Mo3 S3 Se5 W1 (P3m1), biaxially strained by +1.5% in the (0001) plane by PBE+D3(BJ) → hole mass (harmonic mean over directions) 0.916 m_e, energy relative to the unstrained cell 6.284 meV/atom, mean in-plane stress, positive in tension 3.563 GPa
CsGeI2Br (Pmmm), +2% uniaxial strain along [100], other dimensions held by DFT-PBEsol → hole mass (harmonic mean over directions) 0.309 m_e, energy relative to the unstrained cell 1.388 meV/atom, uniaxial stress, positive in tension 0.601 GPa
Tl3SbTe3 (R3m), +1.5% shear strain between [1-100] and [0001] by DFT-PBE → hole mass (harmonic mean over directions) 0.551 m_e, energy relative to the unstrained cell 0.100 meV/atom, shear stress 0.061 GPa
Zn2SSe (P-4m2) by revPBE → hole mass (harmonic mean over directions) 0.316 m_e
Ba2 O6 Pb1 Zr1 (Fm-3m) by DFT-PBE (remark: doubtful) → hole mass (harmonic mean over directions) 1.250 m_e
Ge1 O8 Si3 (P-4m2) by GLLB-SC (remark: doubtful) → hole mass (harmonic mean over directions) 2.205 m_e
Ga3 O6 Sc1 (P-3m1) by DFT-PBE → hole mass (harmonic mean over directions) 0.694 m_e
Ag1 Cl2 Na1 (P-3m1), biaxially strained by -2.25% in the (0001) plane, cell otherwise fixed by DFT-PBEsol (remark: doubtful) → hole mass (harmonic mean over directions) 1.285 m_e